Simulation summary

At the hybrid DFT (HSE06) level, rhombohedral Mg3HgTeSe3 [R3m] shows a cell parameter a of 8.669 angstrom, a unit-cell parameter c of 10.58 angstrom, a calculated density of 4.617 g/cm³ and a mean distance to the closest neighbouring atom of 2.624 angstrom.
According to DFT (LDA), monoclinic In5Ga3As8 [Pm] has a calculated E_gap of 0.00 eV.
According to DFT (PBEsol), rhombohedral In5GaAlN7 [R3m] has an average volume per atom of 11.5 A^3/atom.
At the hybrid DFT (HSE06) level, orthorhombic CaIrPd [Imma] (on the lattice of CaIrNi) (remark: doubtful: the k-mesh, or the interpolation on it, may be too coarse) shows a density of states within about 0.2 eV of the Fermi energy of 0.419 states/eV per atom.
At the hybrid DFT (HSE06) level, gupeiite (Fe3Si) (-2.4% uniaxial strain along [001]) (remark: doubtful) shows an E_strained − E_unstrained of -40.79 meV atom⁻¹ and a σ (uniaxial, tension positive) of 9.960 GPa.
According to DFT (PBEsol), Ba2Sr2Se3Te [Pmmm] (remark: doubtful) has a me* of 0.36 m_0.
At the DFT (r2SCAN) level, D0a NbPt3 shows a density of states within about 0.2 eV of the Fermi energy of 0.558 states/eV per atom.
According to DD-RSH-CAM, trigonal ZrTe2O6 [P-3m1] has a calculated E_gap of 5.77 eV.